Computed values

Calculations on BaPdH₆ (space group R3̄m) with PBEsol+SOC yield a calculated band gap of 1.9 eV.
With DFT-HSE06, we obtain for TaNi (space group P4/nmm) (+1.5% biaxial strain in the (001) plane) a calculated band gap of 0.0 eV.
Calculations on ZrTi₂Se₆ (space group R3̄) (+3% biaxial strain parallel to (0001)) with MS-B86bl (remark: doubtful: the gap is so narrow that the bands may be crossed or inverted) yield a calculated band gap of 0.0 eV.
Calculations on HfPbSe₃Te (space group P3m1) (+2.4% biaxial strain parallel to (0001)) with rVV10 yield a calculated band gap of 0.0 eV.
Calculations on AsSCl (space group P2₁/m) with DD-RSH-CAM yield a calculated band gap of 2.1 eV.
With DFT-HSE06, we obtain for Mg2Y2LuIn (space group P-3m1) (-0.75% biaxial strain in the (0001) plane) a calculated band gap of 0.0 eV.
With DFT-PBEsol, we obtain for B5PAs3Sb (space group R3m) a calculated band gap of 0.4 eV.
Calculations on ordered NaBr₀.₇₅I₀.₂₅ (space group I4̄2m) with DFT-r2SCAN yield a calculated band gap of 4.4 eV.